First-principles data

[r²SCAN] ZrTiVN3 in P3m1 (remark: without LO-TO splitting): top optical phonon = 591 cm-1
[SevenNet-0 (machine-learned potential)] Pb2SnS2Se in Cm (remark: without LO-TO splitting): top optical phonon = 219 cm-1
[PET-MAD-S 1.6 (machine-learned potential)] W3MoSi8 in Cmmm (remark: without LO-TO splitting): top optical phonon = 443 cm-1
[PBEsol] TiVGe2Si2 in F222 (remark: without LO-TO splitting): top optical phonon = 374 cm-1
[EAM (force field)] MoFePt2 in P4/mmm (remark: without LO-TO splitting): top optical phonon = 214 cm-1
[PBE] ZnSiN2 in R3m (remark: without LO-TO splitting): top optical phonon = 989 cm-1
[PBEsol] In2Ga2AlP5 in R3m (remark: without LO-TO splitting): top optical phonon = 438 cm-1
[SevenNet-0 (machine-learned potential)] CoPtAl2 in P4/mmm (remark: without LO-TO splitting): top optical phonon = 347 cm-1